Calculations on NiLi5OF5 (#123) with r2SCAN+U yield a conduction-band effective mass parallel to the ab plane of 16 m_e.

Calculations on C4H6CuO6 (#14) with r2SCAN+rVV10 yield an effective electron mass in the b direction of 12 m_e, an electron eff. mass (16° off the (100) normal) of 19 m_e and an electron effective mass m_e* at 16° from c of 42 m_e.

Calculations on C7H15F6N2O2P (P21) with r2SCAN+rVV10 yield an electron effective mass along a direction 3° from [100] of 3.8 m_e, an effective electron mass in the b direction of 17 m_e and an effective electron mass at 3° to the ab-plane normal of 30 m_e.

Calculations on K6GeBr8 (#148) with r2SCAN+rVV10 yield a conduction-band effective mass parallel to the ab plane of 2.8 m_e and an electron effective mass along the c axis of 2.2 m_e.